Computed values

compound & space group & theory & result \\
\hline
RaSnTeO$_6$ & P312 & DFT-r2SCAN & occupation n_5p per Te atom 1.3; occupied Te 5p band centre relative to the VBM -4.59 eV; occupation n_2p per O atom 5.1; occupied O 2p band centre relative to the VBM -1.84 eV \\
C$_{20}$H$_{20}$I$_2$N$_8$ & P$\bar{1}$ & r²SCAN+rVV10 & occupation n_5p per I atom 4.7; occupied I 5p band centre relative to the VBM -2.62 eV \\
2H-tungsten(IV) selenide & P6$_3$/mmc & r²SCAN+rVV10 & occupation n_5d per W atom 5.0; occupied W 5d band centre relative to the VBM -3.22 eV; occupation n_4p per Se atom 4.2; occupied Se 4p band centre relative to the VBM -3.77 eV \\
Y5InSn2 & I4/mcm & DFT-r2SCAN & occupation n_5s per Sn atom 1.3; occupied Sn 5s band center relative to the Fermi level -7.61 eV; occupation n_5p per Sn atom 3.1; occupied Sn 5p band center relative to the Fermi level -2.25 eV \\
CsV$_3$Br$_{12}$ & R3c & r²SCAN+U+rVV10 & occupation n_5p per Cs atom 6.0; occupied Cs 5p band center relative to the Fermi level -7.75 eV; occupation n_3d per V atom 3.5; occupied V 3d band center relative to the Fermi level -2.71 eV; occupation n_4p per Br atom 5.3; occupied Br 4p band center relative to the Fermi level -2.68 eV \\
Ag4Au4In & I4/mmm & DFT-r2SCAN & occupation n_5p per In atom 2.4; occupied In 5p band center relative to the Fermi level -4.09 eV \\
Mg$_3$RhIr$_2$Sn$_3$ & P$\bar{6}$2m & DFT-r2SCAN & occupation n_4d per Rh atom 8.6; occupied Rh 4d band center relative to the Fermi level -2.72 eV; occupation n_5d per Ir atom 8.4; occupied Ir 5d band center relative to the Fermi level -2.36 eV; occupation n_5s per Sn atom 1.5; occupied Sn 5s band center relative to the Fermi level -7.95 eV \\
K$_2$MgMnCl$_6$ & R$\bar{3}$m & r²SCAN+U+rVV10 & occupation n_3p per K atom 6.0; occupied K 3p band centre relative to the VBM -12.61 eV; occupation n_3d per Mn atom 5.2; occupied Mn 3d band centre relative to the VBM -2.85 eV; occupation n_3p per Cl atom 5.7; occupied Cl 3p band centre relative to the VBM -2.36 eV \\
Ba$_2$PtRhO$_6$ & C2/m & DFT-r2SCAN & occupation n_2p per O atom 5.0; occupied O 2p band center relative to the Fermi level -3.36 eV \\
CaSc$_3$Pt$_4$ & P4/mmm & DFT-r2SCAN & occupation n_3d per Sc atom 1.8; occupied Sc 3d band center relative to the Fermi level -2.96 eV; occupation n_5d per Pt atom 9.1; occupied Pt 5d band center relative to the Fermi level -3.58 eV \\
CeNdS$_3$ & Pnma & DFT-r2SCAN & occupation n_5d per Ce atom 1.7; occupation n_4f per Ce atom 1.2; occupied Ce 4f band centre relative to the VBM -0.31 eV; occupation n_5d per Nd atom 1.8; occupation n_3p per S atom 4.7; occupied S 3p band centre relative to the VBM -2.97 eV \\
Au$_4$In$_2$Sn & R$\bar{3}$m & DFT-r2SCAN & occupation n_5d per Au atom 9.7; occupied Au 5d band center relative to the Fermi level -4.60 eV; occupation n_5s per In atom 1.4; occupied In 5s band center relative to the Fermi level -5.37 eV; occupation n_5p per In atom 2.0; occupied In 5p band center relative to the Fermi level -3.68 eV \\
CoNiAs & Pnma & DFT-r2SCAN & occupation n_4p per As atom 3.8; occupied As 4p band center relative to the Fermi level -5.26 eV \\
CsFe$_2$P$_5$O$_{16}$ & Pc & r²SCAN+U & occupation n_5p per Cs atom 6.0; occupied Cs 5p band centre relative to the VBM -5.50 eV; occupation n_3d per Fe atom 5.6; occupied Fe 3d band centre relative to the VBM -5.63 eV; occupation n_3p per P atom 1.1; occupied P 3p band centre relative to the VBM -5.61 eV \\
LiSmCu$_2$P$_2$ & P$\bar{3}$m1 & DFT-r2SCAN & occupation n_5d per Sm atom 2.3; occupation n_3d per Cu atom 9.7; occupied Cu 3d band center relative to the Fermi level -3.65 eV; occupation n_3p per P atom 4.2; occupied P 3p band center relative to the Fermi level -3.90 eV \\
Mg$_{23}$Al$_{30}$ & R$\bar{3}$ & DFT-r2SCAN & occupation n_3p per Al atom 2.7; occupied Al 3p band center relative to the Fermi level -3.59 eV \\
Ba3Ge5 & Cmcm & DFT-r2SCAN & occupation n_5p per Ba atom 6.0; occupied Ba 5p band center relative to the Fermi level -14.02 eV; occupation n_4s per Ge atom 1.6; occupied Ge 4s band center relative to the Fermi level -8.14 eV; occupation n_4p per Ge atom 3.1; occupied Ge 4p band center relative to the Fermi level -2.78 eV \\
barium orthotellurate & Fm$\bar{3}$m & DFT-r2SCAN & occupation n_5p per Ba atom 5.9; occupied Ba 5p band centre relative to the VBM -11.12 eV; occupation n_5s per Te atom 0.7; occupied Te 5s band centre relative to the VBM -8.32 eV; occupation n_5p per Te atom 1.2; occupied Te 5p band centre relative to the VBM -4.31 eV \\
hafnium(IV) oxide & C2/m & DFT-r2SCAN & occupation n_5d per Hf atom 1.7; occupied Hf 5d band centre relative to the VBM -2.74 eV; occupation n_2p per O atom 4.9; occupied O 2p band centre relative to the VBM -1.88 eV \\
Mn$_4$CoZnN$_2$ & P$\bar{6}$m2 & DFT-r2SCAN & occupation n_2p per N atom 4.4; occupied N 2p band center relative to the Fermi level -5.72 eV \\
TiVB$_4$ & P6/mmm & DFT-r2SCAN & occupation n_3d per Ti atom 2.9; occupied Ti 3d band center relative to the Fermi level -3.52 eV; occupation n_3d per V atom 3.9; occupied V 3d band center relative to the Fermi level -3.39 eV; occupation n_2p per B atom 2.6; occupied B 2p band center relative to the Fermi level -5.87 eV \\
A-site-ordered perovskite NaCu$_3$V$_4$O$_{12}$ & - & DFT-r2SCAN & occupation n_3d per Cu atom 9.3; occupied Cu 3d band center relative to the Fermi level -2.33 eV; occupation n_3d per V atom 3.0; occupied V 3d band center relative to the Fermi level -4.34 eV; occupation n_2p per O atom 4.9; occupied O 2p band center relative to the Fermi level -4.59 eV \\
Tl$_3$MnSb$_2$Se$_6$ & C2/m & r²SCAN+rVV10 & occupation n_6s per Tl atom 1.8; occupied Tl 6s band center relative to the Fermi level -4.88 eV; occupation n_6p per Tl atom 1.1; occupation n_3d per Mn atom 5.3; occupied Mn 3d band center relative to the Fermi level -3.10 eV; occupation n_5s per Sb atom 1.9 \\
C$_{11}$H$_9$BrO$_4$ & P2$_1$ & r²SCAN+rVV10 & occupation n_2p per C atom 2.6; occupied C 2p band centre relative to the VBM -5.76 eV; occupation n_1s per H atom 0.7; occupied H 1s band centre relative to the VBM -6.13 eV; occupation n_2p per O atom 4.3; occupied O 2p band centre relative to the VBM -5.03 eV \\
Ca$_2$CrO$_4$(IO$_3$)$_2$·H$_2$O & P2$_1$/c & DFT-r2SCAN & occupation n_2p per O atom 4.9; occupied O 2p band centre relative to the VBM -1.98 eV \\
Fe$_5$Pt$_6$Cu & Cmmm & DFT-r2SCAN & occupation n_3d per Fe atom 6.5; occupied Fe 3d band center relative to the Fermi level -3.59 eV; occupation n_5d per Pt atom 9.1; occupied Pt 5d band center relative to the Fermi level -3.82 eV; occupation n_3d per Cu atom 9.7; occupied Cu 3d band center relative to the Fermi level -2.77 eV \\
La$_2$NiSn$_6$ & Amm2 & DFT-r2SCAN & occupation n_5d per La atom 2.3; occupied La 5d band center relative to the Fermi level -2.17 eV; occupation n_4f per La atom 0.1; occupied La 4f band center relative to the Fermi level -1.49 eV; occupation n_3d per Ni atom 8.9; occupied Ni 3d band center relative to the Fermi level -1.87 eV \\
Ag$_3$Ga$_5$ & Imm2 & DFT-r2SCAN & occupation n_4d per Ag atom 9.8; occupied Ag 4d band center relative to the Fermi level -5.30 eV; occupation n_4s per Ga atom 1.3; occupied Ga 4s band center relative to the Fermi level -5.86 eV; occupation n_4p per Ga atom 2.1; occupied Ga 4p band center relative to the Fermi level -4.03 eV \\
NaScSn2Cl8 & P2/m & r²SCAN+rVV10 & occupation n_3d per Sc atom 1.5; occupation n_5s per Sn atom 1.9; occupied Sn 5s band centre relative to the VBM -4.58 eV; occupation n_5p per Sn atom 1.3; occupation n_3p per Cl atom 5.5; occupied Cl 3p band centre relative to the VBM -2.67 eV \\
Ta$_3$MnGa$_2$C$_2$ & P3m1 & DFT-r2SCAN & occupation n_4p per Ga atom 2.3; occupied Ga 4p band center relative to the Fermi level -3.58 eV; occupation n_2p per C atom 3.3; occupied C 2p band center relative to the Fermi level -5.25 eV \\
TiAg$_3$Zn$_{12}$ & P4/mmm & DFT-r2SCAN & occupation n_3d per Ti atom 3.5; occupied Ti 3d band center relative to the Fermi level -1.43 eV; occupation n_4d per Ag atom 9.8; occupied Ag 4d band center relative to the Fermi level -5.76 eV; occupation n_3d per Zn atom 10; occupied Zn 3d band center relative to the Fermi level -7.87 eV \\
Tl$_6$SeI$_2$Br$_2$ & C2/m & r²SCAN+rVV10 & occupation n_6s per Tl atom 1.8; occupied Tl 6s band centre relative to the VBM -4.54 eV; occupation n_6p per Tl atom 1.0; occupation n_4p per Se atom 4.5; occupied Se 4p band centre relative to the VBM -1.52 eV; occupation n_5p per I atom 5.2 \\